| Compound | Symmetry | Theory | Remark | B_0 [GPa] |
|---|---|---|---|---|
| tetragonal CaScTaCu₂ | #119 | PET-MAD-S 1.6 (machine-learned potential) | doubtful: it relaxed to a cell whose proportions differ from the given one's by over 8% | 78 |
| orthorhombic Ti₃Co | #71 | GGA-PBEsol | - | 144 |
| CuHg2GaTe3S | P1 | PET-OMat-S (machine-learned potential) | - | 43 |
| monoclinic TaSi₃Ge₄ | #6 | PET-OMat-S (machine-learned potential) | - | 67 |
| Au3Zn | P4/mmm | vdW-DF-cx | - | 155 |
| rhombohedral ordered ScSe₀.₅S₀.₅ | #160 | GGA-PBEsol | - | 101 |
| orthorhombic NbMo₂Si₆ | #21 | PET-MAD-S 1.6 (machine-learned potential) | - | 169 |
| rhombohedral LiScTe₂ | #166 | GGA-PBEsol | - | 39 |
| Sc6O | P-31m | SevenNet-l3i5 (machine-learned potential) | - | 137 |
| tetragonal Li₂CaSiSe₄ | #82 | PET-MAD-S 1.6 (machine-learned potential) | - | 31 |
| Sc2CuSi2 | P4/mbm | PET-OMAD-S (machine-learned potential) | - | 102 |
| NbB | Pnma | GGA-PBEsol | - | 279 |
| rhombohedral Ag₃NbS₃Se | #160 | GGA-PBEsol | - | 29 |
| monoclinic Cs₂MgPbSe₃S | #8 | GGA-PBEsol | - | 21 |
| cubic MgPd₂Cu | #225 | PET-OMat-S (machine-learned potential) | - | 119 |
| hexagonal Zr₃Ti₃Al₂Si | #189 | PET-OMAD-S (machine-learned potential) | - | 103 |
| tetragonal W₂IrRh | #139 | GGA-PBEsol | - | 344 |
| Nb6CN2 | P-31m | HSE | - | 280 |
| orthorhombic WRuCoNi | #47 | HSE | doubtful | 263 |
| rhombohedral ordered Cd₀.₅Zn₀.₅SnO₃ | #146 | GGA-PBEsol | - | 148 |
| Cr3Si-type Mo₃Al | - | GGA-PBEsol | - | 240 |
| monoclinic ordered CuInSe₀.₅S₀.₅Te | #5 | MACE-MPA-0+D3(BJ) (machine-learned potential) | - | 54 |
| orthorhombic ordered AlSb₀.₂As₀.₈ | #71 | SevenNet-0 (machine-learned potential) | - | 71 |
| tetragonal VPd₂Pt | #123 | HISS | - | 192 |